Task: estimate the PET-OMAD-S+D3(BJ) (machine-learned potential) result for ordered Ga0.75Al0.25N (Pm) (+1.2% uniaxial strain parallel to [010]).
Answer: volume per atom 11.0 A^3/atom

Task: estimate the MACE-MPA-0 (machine-learned potential) result for ordered Cd1.5Zn1.5Ga (Amm2).
Answer: volume per atom 19.5 A^3/atom